Computed values

## In2Ag2Te3S (space group C2, no. 5), calculated at 300 K
r2SCAN+rVV10 results
lattice thermal conductivity (a): 0.88 W/(m K)
lattice thermal conductivity (b): 0.88 W/(m K)
lattice thermal conductivity (c): 0.82 W/(m K)

## Sr2GeSe2S2 (space group Ama2), at 300 K
r2SCAN+rVV10 results
lattice thermal conductivity (a): 1.1 W/(m K)
lattice thermal conductivity (b): 1.1 W/(m K)
lattice thermal conductivity (c): 1.1 W/(m K)

## BiOF (space group Pnma, no. 62), calculated at 300 K
r2SCAN+rVV10 results
lattice thermal conductivity (a): 1.5 W/(m K)
lattice thermal conductivity (b): 2.9 W/(m K)
lattice thermal conductivity (c): 1.4 W/(m K)

## InSbSe4 (space group P2/m, no. 10), calculated at 300 K
r2SCAN+rVV10 results
lattice thermal conductivity (a): 0.99 W/(m K)
lattice thermal conductivity (b): 6.5 W/(m K)
lattice thermal conductivity (c): 5.7 W/(m K)

## TaInO4 (space group C2/m, no. 12), calculated at 600 K
DFT-r2SCAN results
lattice thermal conductivity: 3.5 W/(m K)
isotopically pure lattice thermal conductivity: 3.5 W/(m K)
lattice thermal conductivity in 100 nm grains: 2.8 W/(m K)
lattice thermal diffusivity: 1.3 mm²/s
isochoric heat capacity: 2.68 MJ/(m³ K)
heat capacity weighted anharmonic linewidth percent of frequency: 5.1

## Y4N2Se2S (space group C2/m, no. 12), calculated at 600 K
DFT-r2SCAN results
lattice thermal conductivity: 3.1 W/(m K)
isotopically pure lattice thermal conductivity: 3.1 W/(m K)
lattice thermal conductivity in 100 nm grains: 2.3 W/(m K)
lattice thermal diffusivity: 1.7 mm²/s
isochoric heat capacity: 1.79 MJ/(m³ K)
heat capacity weighted anharmonic linewidth percent of frequency: 2.5

## RuBi2AgO8 (space group Cmmm, no. 65), calculated at 300 K
DFT-r2SCAN results
remark: metallic, and in good metals electrons carry most of the heat; the lattice part leaves out scattering by electrons, so may be too high
lattice thermal conductivity: 7.7 W/(m K)
isotopically pure lattice thermal conductivity: 7.8 W/(m K)
lattice thermal conductivity in 100 nm grains: 5.4 W/(m K)
lattice thermal diffusivity: 3.0 mm²/s
isochoric heat capacity: 2.61 MJ/(m³ K)
heat capacity weighted anharmonic linewidth percent of frequency: 2.6

## PtCu4O5 (space group P2/m, no. 10), calculated at 300 K
DFT-r2SCAN results
lattice thermal conductivity (a): 34 W/(m K)
lattice thermal conductivity (b): 28 W/(m K)
lattice thermal conductivity (c): 33 W/(m K)

## ZnMg5O6 (space group C2/m, no. 12), calculated at 300 K
DFT-r2SCAN results
lattice thermal conductivity (a): 19 W/(m K)
lattice thermal conductivity (b): 18 W/(m K)
lattice thermal conductivity (c): 18 W/(m K)

## YKTe2 (space group R-3m, no. 166), calculated at 300 K
r2SCAN+rVV10 results
lattice thermal conductivity (a): 4.2 W/(m K)
lattice thermal conductivity (b): 4.2 W/(m K)
lattice thermal conductivity (c): 2.4 W/(m K)

## SnAlSbO6 (space group P-31c, no. 163), calculated at 300 K
DFT-r2SCAN results
lattice thermal conductivity (a): 24 W/(m K)
lattice thermal conductivity (b): 24 W/(m K)
lattice thermal conductivity (c): 26 W/(m K)

## MoFe2O4 (space group C2/m, no. 12), calculated at 300 K
r2SCAN+U results
lattice thermal conductivity: 19 W/(m K)
isotopically pure lattice thermal conductivity: 19 W/(m K)
lattice thermal conductivity in 100 nm grains: 9.5 W/(m K)
lattice thermal diffusivity: 6.5 mm²/s
isochoric heat capacity: 2.83 MJ/(m³ K)
heat capacity weighted anharmonic linewidth percent of frequency: 1.2